[r2SCAN on r2SCAN+rVV10 geometries] TiN(111), with a full layer of O in the places of the next N, and H on one O in three, surface O atom (bonded to 3 Ti, and to In of the adsorbate; level with the adsorbate-free surface's top heavy atom) beside intact adsorbed InMe3, coverage 1.08 per nm² (remark: an idealized termination): Bader charge on O in the ground state = -1.28 e, final-state partial charge on O from Bader analysis, including the charge of the core hole = -0.84 e
[rev-vdW-DF2] B2 adsorbed on the Si-terminated (112) surface of tetragonal MoSi2: shortest adsorbate-to-substrate B–Si bond distance = 1.92 angstrom, shortest adsorbate-to-substrate B–Mo bond distance = 2.34 angstrom, intra-adsorbate B–B bond length = 1.58 angstrom
[PBEsol on HSE06 geometries] beta-Si3N4, Ge_Si-Va_N, charge -2, spin 1/2, on the N site with 3 Si at a mean 1.74 Å, about Cs symmetry, nucleus: N with 2 Si at 1.66 to 1.67 Å and 1 Ge at 2.15 Å, 2.15 Å from the atom with the most spin, mean of 2 alike: isotropic ¹⁴N hfcc = 35.5 MHz, ¹⁴N anisotropic hyperfine constant b (A∥ = a + 2b) = 3.83 MHz, e²Qq/h (¹⁴N) = -1.59 MHz, local spin population from Voronoi analysis = 0.093 electrons
[transition-state theory on rev-vdW-DF2//r2SCAN+rVV10] bare Ru(0001), reaction N2H4 → NHNH2* + H* (dissociative adsorption), 1.01 nm² cell (remark: r2SCAN+rVV10 missed its lab check on barriers): log10 k (s⁻¹) for barrier crossing from the adsorbed state, 100 °C = 4.7, log10 k (s⁻¹) for barrier crossing from the adsorbed state, 200 °C = 6.5, log10 k (s⁻¹) for barrier crossing from the adsorbed state, 300 °C = 7.7, log10 k (s⁻¹) for barrier crossing from the adsorbed state, 400 °C = 8.6
[HSE06] Cr-doped polar orthorhombic Hf0.5Zr0.5O2 (Pca2₁) with Cr on 12.5% of cation sites and charge-compensating vacancies on 3.12% of O sites, cell and ions relaxed to zero stress, single Hf14Zr14Cr4O62 SQS cell (remark: not checked against measurements): computed bandgap (counting any defect levels) = 3.98 eV
[transition-state theory on r2SCAN+rVV10] bare W(110) surface, reaction phenol → OPh* + H* (by O-H scission), in-plane cell area 1.13 nm², pressure of the gas 10 Pa (remark: this method missed its lab check on sticking probabilities): Ea(from adsorbed state, 250 °C) in the Arrhenius rate law = 0.20 eV, log10 A (s⁻¹), reaction from the adsorbed state, 250 °C = 13.0, log10 of the surface reaction rate constant relative to the adsorbed state, k in s⁻¹, T = 250 °C = 11.1, log10 kr (reverse reaction, kr in s⁻¹) at 250 °C = -0.7, log10 of the probability of reaction per gas-surface collision at 250 °C = 0.0
[r2SCAN+rVV10] monoclinic (P21/c) Hf0.5Zr0.5O2 with Y on 6.25% of the cation sites and Ta on 6.25% of the cation sites, clamped to the polar phase's (001) plane at -2% biaxial strain, in its own lowest orientation, one quasi-random Hf14Zr14Y2Ta2O64 cell: monoclinic angle β = 97.9 deg, V/N_cation = 33.80 Å3, average in-plane stress (positive = tensile, negative = compressive) = -9.8 GPa
[HSE06] ZnGaInO4 (space group #10), Ir_Ga, Ga and Zn ordered in rows, charge +1, spin 1/2, about Cs symmetry, nucleus: O with 1 Ir at 2.01 Å and 3 In at 2.21 to 2.29 Å, 2.01 Å from the atom with the most spin: smallest-magnitude principal value of the ¹⁷O hyperfine tensor = -0.39 MHz, intermediate-magnitude principal value of the ¹⁷O hyperfine tensor = 1.12 MHz, ¹⁷O A-tensor eigenvalue of largest magnitude = -4.08 MHz, core-polarization contribution to the ¹⁷O isotropic hyperfine coupling constant = 0.52 MHz